Simulation summary

Compound & Space group & System & Functional & Remark & Result \\
\hline
LaMnNP & P4/nmm & in the ferromagnetic phase & rev-vdW-DF2+SOC & - & density of states within about 0.4 eV of the Fermi level 0.464 states/eV per atom; largest spin moment on one atom 1.393 μB; largest orbital moment on one atom, in size 0.013 μB \\
WAlO4 & Immm & at p = 20 GPa & DFT-PBEsol & doubtful: the cells may differ in a second way, such as a distortion that only some of them made, so their differences needn't come from the stated change & density of states within about 0.4 eV of the Fermi level 0.469 states/eV per atom \\
La3Ni2Sn7 & Cmmm & - & WC & - & density of states within about 0.4 eV of the Fermi level 0.413 states/eV per atom \\
Ta3Si & I-4 & - & r2SCAN+SOC & - & density of states within about 0.4 eV of the Fermi level 0.596 states/eV per atom \\